{"formula": "Al1 Ni6 Ti1", "sg": "P4/mmm, tetragonal", "xc": "EAM (force field)", "mean atomic volume [Å³/atom]": 12.2}
{"formula": "S1 Sn1", "sg": "Fm-3m, cubic", "case": "with the lattice vectors of PbS", "experiment": "unstrained S1 Sn1 (α, orthorhombic): smallest direct gap = 1.3 eV", "xc": "DFT-LDA", "remark": "doubtful: the k-points may have missed a band edge, or a crossing of bands", "computed smallest direct gap [eV]": 0.378}
{"formula": "cubic LuH2", "case": "biaxial ε∥ = -1%, (001) plane", "xc": "DFT (PBEsol)", "lowest zone-center optical phonon frequency (negative if imaginary) [1/cm]": 1014}
{"formula": "Nb2AsP", "sg": "Imm2", "case": "+1.6% biaxial strain in the (001) plane", "xc": "MACE-MPA-0 (machine-learned potential)", "elastic strain energy [meV atom⁻¹]": 8.819, "⟨σ∥⟩ (tension positive) [GPa]": 5.186}
{"formula": "Al2 Ga1 Lu4 O12 Sc1", "sg": "R3, rhombohedral", "case": "+2.4% [1-100] uniaxial strain, lateral dimensions fixed", "xc": "DFT (PBEsol)", "remark": "doubtful", "elastic strain energy [meV atom⁻¹]": 6.364}
{"formula": "NaZn2", "sg": "P6/mmm", "xc": "r2SCAN meta-GGA", "DOS within ~0.2 eV of EF [states/eV per atom]": 0.337, "mean Fermi velocity ⟨vF⟩ [10⁵ m/s]": 9.510}
{"formula": "As2 Nb3 Sb2 Ta1", "sg": "Cm, monoclinic", "xc": "PET-OMAD-S (machine-learned potential)", "G_VRH [GPa]": 70.23, "E_VRH [GPa]": 181.7}
{"formula": "CdTiH3F3", "sg": "Pmmm", "xc": "rev-vdW-DF2", "DOS within ~0.2 eV of EF [states/eV per atom]": 0.126, "electron spin polarization in an energy window around EF [%]": 63.84, "maximum atom-resolved spin moment [Bohr magnetons]": 0.376}